Simulation summary

r²SCAN predicts that Au$_{6}$Ag$_{2}$Ge (010) in Cmmm (14.1 Å thin film) has a surface energy of 1.0 J/m2.

GGA-PBEsol predicts that ScWO$_{4}$ (010) in Cmmm (10.4 Å thin film) has a surface energy of 0.7 J/m2.

GGA-PBEsol gives Nb$_{2}$PdSi$_{2}$ (100) in P4/mbm (15.9 Å thin film) a surface energy of 2.6 J/m2.

GGA-PBEsol predicts that Co$_{2}$Ni$_{8}$Zn (100) in C2/m (18.2 Å thin film) has a surface energy of 3.1 J/m2.

GGA-PBEsol gives the (100) surface of RaCrS2 in P4/nmm (9.2 Å film) a surface energy of 0.7 J/m2.

r²SCAN gives CsKS (100) in P4/nmm (15.1 Å thin film) a surface energy of 0.3 J/m2.

WC gives the (100) surface of In5AsSb4 in I-4 (10.2 Å film) (remark: doubtful: it includes the strain energy of another functional's geometry) a surface energy of 0.6 J/m2.

r²SCAN+D3(BJ)+SOC predicts that the (11-20) surface of FrScSe2 in P63/mmc (10.0 Å film) (remark: doubtful: it includes the strain energy of another functional's geometry) has a surface energy of 0.5 J/m2.